Calculated properties

SiSSe [P3m1], under +2.25% shear between [1-100] and [0001] by r²SCAN+D3(BJ)-ATM → wavenumber of the lowest-lying optical phonon at the Brillouin zone centre (negative if imaginary) 181.3 1/cm, average high-frequency dielectric constant 7.154, orientationally averaged refractive index in the long-wavelength limit 2.675
GaS, 2D form, biaxially strained in plane by +1.2% by RPBE → wavenumber of the lowest-lying optical phonon at the Brillouin zone centre (negative if imaginary) 68.40 1/cm